Calculated properties

According to PBEsol ΔSCF on r2SCAN+rVV10 geometries, a surface Mg atom (bonded to 5 O, and to N of the adsorbate; 0.1 Å above the adsorbate-free surface's top heavy atom) beside intact adsorbed SiH3(NMe2) on bare, unpassivated (100) MgO (coverage 0.71 per nm²) (remark: its lab check passed, but had no case like this) has a Mg 2p3/2 chemical shift referenced to the substrate's own Mg 2p3/2 line of 0.61 eV.
At the RPBE level, an ordered alloy formed by replacing 1 out of every 16 W atoms with Ni in W (Im3̄m, cubic) (neutral W15Ni cell of symmetry Pm-3m) shows a mean a-axis lattice parameter in terms of the host cell of 3.180 Å.
At the DD-r2SCAN level, Pt at a substitutional site complexed with interstitial F in Si (net spin 0 μB at charge +1 and 1 μB at charge 0, in a metastable form at charge +1) (remark: from an extrapolated curve; such barriers missed their lab check, and real ones can be far lower) shows a classical barrier to electron trapping by the defect in charge state +1, from configuration-coordinate curves of 0.60 eV.
According to optB88-vdW//rev-vdW-DF2, the elementary step Si₃H₈(ads) → SiH₃SiHSiH₃(ads) + H(ads) on CH₂CHCH₂-precovered (2.9 nm⁻²) δ-Ni₂Si(100) with Ni termination, indexed in the b < a < c setting (1.05 nm² cell) (remark: the same calculation in rev-vdW-DF2 missed its lab check on clean surfaces' barriers; the layer rearranges into a higher form than its reference, and a lower one may exist) has an apparent activation energy relative to the gas-phase reactant of -1.64 eV and a transition-state destabilization relative to the clean surface, both energies referenced to the gas (positive = less stable) of 1.09 eV.